Calculated properties

crystal, symmetry, system, method, volume [Å³ per atom]
VRhSb, F-43m, at 7.5 GPa, TM, 17.4
ordered PbMgSe0.5S0.5Te, Pm, -, N12, 26.5
LaCuSi3, I4mm, -, DFT (r2SCAN), 17.8
ordered ZnSe0.75Te0.25, Cm, -, DFT (r2SCAN), 24.2